monoclinic LaGdO3 (P2/c) / HSE06 / theoretical band gap: 5.30 eV